Calculated properties

With r2SCAN+U, we obtain for monoclinic Ag2Co3F8 (C2/m, #12) a magnetization M of 0.69 μB per atom.